When the second transition state in the aqueous oxidation of the Al-P bond of Al(OH)2(H2O)-PH2 (a cluster model of AlP) by H2O2 (3 further explicit waters, etchant at 1 mol/L, multistep oxidation; at this point: Al-O forms) is calculated with ωB97M-V/SMD//B3LYP-D4, the Al-P Wiberg bond order (bond to the leaving group) is 0.53, the intrinsic atomic orbital charge on the central Al is 1.39 e, the intrinsic atomic orbital charge on the leaving P is 0.24 e and the Al-O Wiberg bond order (forming bond) is 0.11.

We ran ωB97M-V/SMD//B3LYP-D4 on the second transition state in the aqueous cleavage of the Al-P bond of Al(OH)2(H2O)-PH2 (a cluster model of AlP) by HF (3 further explicit waters, etchant at 1 mol/L, a path on which the metal first binds the new group; at this point: H transfer) and found that its Al-P Wiberg bond order (bond to the leaving group) is 0.67, its intrinsic atomic orbital charge on the central Al is 1.43 e and its intrinsic atomic orbital charge on the leaving P is -0.11 e.

We ran ωB97M-V/SMD//B3LYP-D4 on the first transition state for Al–P bond cleavage in Al(OH)<sub>2</sub>(H<sub>2</sub>O)-PH<sub>2</sub> (AlP cluster model) by H<sub>3</sub>PO<sub>4</sub> in water (3 further explicit waters, etchant at 1 mol/L, a path on which the metal first binds the new group; at this point: Al-O forms and H transfer) and found that its Al-P Wiberg bond order (bond to the leaving group) is 0.82, its intrinsic atomic orbital charge on the central Al is 1.30 e, its intrinsic atomic orbital charge on the leaving P is -0.36 e and its Al-O Wiberg bond order (forming bond) is 0.24.